Crystal; Symmetry; System; Theory; Remark; Result
aqueous [Cd(HSO4)(H2O)5]⁺ ion; -; "octahedral, singlet, ligand bound by 1 sulfuryl O, protonated at sulfuryl O; ligand, in any protonation state: sulfate"; B3LYP-D4/C-PCM with no outer waters; -; highest harmonic wavenumber 3824 cm-1
nickel impurity at the CSL Σ9 (114)[1-10] symmetric tilt boundary in fcc copper; -; Γ = 1/1.08 atoms/nm²; DFT (r2SCAN); not checked against measurements; free-surface segregation energy from a substitutional site in bulk Cu (negative if bound) (solute at its most stable site on either fracture surface) 0.07 eV
Re_1 on Al(111); -; -; r2SCAN+rVV10; "the adatom is metastable, as it's lower once it enters or rearranges the surface; functionals disagree on its spin"; energy change on exchange with a surface atom -3.245 eV
β-Si3N4(0001) with 6.0 NH2/nm² and 6.0 NH/nm²; -; band of the symmetric N-H stretch of NH2 bonded to Hf (3 modes per cell) at the reacting site before the step N-H* + N-Hf(NH2)3* → (N)2Hf(NH2)2* + NH3 (earlier: HfCl4 binds at N-H and loses Cl as HCl, then NH3 replaces the grafted group's Cl with NH2, releasing HCl (three times)), in-plane cell area of 1.5 nm²; r2SCAN+rVV10; -; "mean length of the stretching bonds 1.014 Å; Cartesian force constant between the bond's two atoms (along the bond) 41.3 eV/Å²"
zinc blende boron arsenide; -; hydrogen–beryllium complex (H_{i}–Be_{B}), charge 0, Cs symmetry, atom: the defect's H, with 1 Be and 1 As as neighbours; DFT (r2SCAN); -; "on-site force constant (stiffest axis, with all other atoms held) 12.2 eV/Å²; on-site force constant (middle axis, with all other atoms held) 5.12 eV/Å²; on-site force constant (softest axis, with all other atoms held) 1.05 eV/Å²; harmonic zero-point energy with H less that with D 62 meV"
regular hafnium–oxygen bond near the interface of HfO2 on silicon(001); -; 1.7 Å into the amorphous HfO2 from interface 1, the upper (001) face of Si against HfO2, total charge 0, reaction: among the atoms of Hf-O + HF, a step that breaks Si-O, O-Hf, O-H and Hf-F and forms Si-F, O-H and O-Hf; r2SCAN+rVV10; "one path at one site in one model; a more direct path may be much lower; an end point may not be fully relaxed; not checked against measurements"; energy of the transition state relative to the neutral site alone and HF in the gas 1.32 eV
monoclinic HfO2; P21/c; In on Hf's site next to interstitial Cu, charge -1, spin 1/2, about C1 symmetry, nucleus: O with 1 Cu at 1.97 Å, 2 Hf at 2.07 to 2.12 Å and 1 In at 2.20 Å, 1.97 Å from the atom with the most spin; DD-PBE0 on HSE06 geometries; this charge is never the stable one; "isotropic ¹⁷O hyperfine coupling a -30.6 MHz; axial ¹⁷O hyperfine coupling b (A∥ = a + 2b) -13.0 MHz; quadrupole coupling eQVzz/h of ¹⁷O -2.31 MHz; net spin on the atom (in its Voronoi cell) 0.077 electrons"
gaseous Ag(MeCp); -; name: (methylcyclopentadienyl)silver; G0W0@ωB97X-D3(BJ)//ωB97X-D3(BJ); not checked against measurements; "binding energy of occupied level 7 (counted from the highest, with levels of like energy grouped) 12.4 eV; binding energy of occupied level 8 (counted from the highest, with levels of like energy grouped) 12.5 eV; binding energy of occupied level 9 (counted from the highest, with levels of like energy grouped) 12.9 eV; binding energy of occupied level 10 (counted from the highest, with levels of like energy grouped) 13.4 eV; binding energy of occupied level 11 (counted from the highest, with levels of like energy grouped) 13.8 eV; binding energy of occupied level 12 (counted from the highest, with levels of like energy grouped) 13.9 eV"